Calculated properties

- the reaction SiBrCl* → SiBr* + Cl* on Si-terminated TiSi(210) (axes b < c < a): r2SCAN+rVV10//rev-vdW-DF2 (remark: the same calculation in rev-vdW-DF2 missed its lab check) activation barrier from the adsorbed reactant 0.24 eV
- dissociative (e,2e) reaction of gas-phase YFCl₂ leading to neutral YFCl and the Cl⁺ ion: CCSD(T)//ωB97X-D3(BJ) (remark: not checked against measurements) thermochemical threshold energy at 0 K 18.19 eV
- hexagonal lanthanum sesquioxide, point defect Hᵢ, most stable configuration on the diffusion path: PBEsol (remark: a rival form or path lies close; not checked against measurements) relaxation volume (charge +1, Fermi level at the valence band top) 5.2 Å³, relaxation volume (charge +1, Fermi level at the conduction band bottom) 5.6 Å³
- clean Mo(110) surface after uptake of 7.2 F atoms/nm², reaction HF(g) → F(surface) + 1/2 H2(g), periodic surface cell, 0.84 nm² in area: RPBE//r2SCAN+rVV10 (remark: r2SCAN+rVV10 missed its lab check) mean reaction energy (from zero up to this coverage) -1.00 eV